## Mo((CH3)3CN)2 adsorbed on Mo(321)
rev-vdW-DF2 results
shortest molybdenum-molybdenum bond from adsorbate to surface: 2.42 angstrom
smallest bond length between N of the adsorbate and Mo of the surface: 2.10 angstrom
largest C-C bond length inside the adsorbate: 1.54 angstrom
max. Mo-N bond length (adsorbate): 2.08 angstrom
internal C-N bond length of the adsorbate: 1.50 angstrom